Calculated properties

compound  symmetry  case  functional  remark  result
ordered Sb2Se0.5Te2.5  P1, No. 1  -  PBE+D3(BJ)  doubtful: it relaxed to a cell whose proportions differ from the given one's by over 8%  bulk modulus 40 GPa
K2CuSb  Cmcm  -  PBE  -  volume 33.3 Å³/atom
ScTiO3  R-3c, No. 167  -  r²SCAN  -  density of states within about 0.2 eV of the Fermi level 0.236 states/eV per atom; spin polarisation near the Fermi level 97.69 %; largest spin moment on one atom 0.592 μB
ScBN2  P4/mmm  -  PET-OMAD-S (machine-learned potential)  -  volume 9.1 Å³/atom
ordered Hf0.5Ti0.5O2  C2/m, No. 12  (001) biaxial strain, ε = +3%  r²SCAN  -  computed smallest direct gap 3.608 eV
RuNiAl2  P4/mmm  +0.8% biaxial strain in the (001) plane  PBE  without LO-TO splitting  top optical phonon 377 cm-1
cubic BaCl2  Fm-3m, No. 225  -  PBE  -  computed band gap 5.53 eV
ordered AgCl0.6I0.4  Immm, No. 71  (001) biaxial strain, ε = +2%  PET-OMat-S (machine-learned potential)  -  energy relative to the unstrained cell 2.356 meV/atom; mean in-plane stress, positive in tension 0.778 GPa
ScMn6Ge6  P6/mmm, No. 191  uniaxial [1-100] strain of +3%  PET-OMat-S (machine-learned potential)  -  energy relative to the unstrained cell 8.902 meV/atom; uniaxial stress, positive in tension 6.578 GPa
IrAg  Cmmm, No. 65  -  PBEsol  -  energy of formation 0.41 eV/atom
Pb2TiSnO6  Fm-3m, No. 225  uniaxial [110] strain of -1%  PBE  -  density 8.494 g/cm³; mean distance to the nearest neighbour 2.145 Å; shortest distance from Pb to its first shell of neighbours 2.789 Å; longest distance from Pb to its first shell of neighbours 2.936 Å; mean transverse strain 0.405 %
SbGa2PAs2  Imm2  -  PBEsol  without LO-TO splitting  top optical phonon 319 cm-1